compound	space group	system	method	remark	effective mass of electrons [m₀]
WS2	P-6m2	at a pressure of 1.5 GPa	GFN1-xTB (tight binding)	doubtful: it relaxed to a cell whose proportions differ from the given one's by over 8%	0.91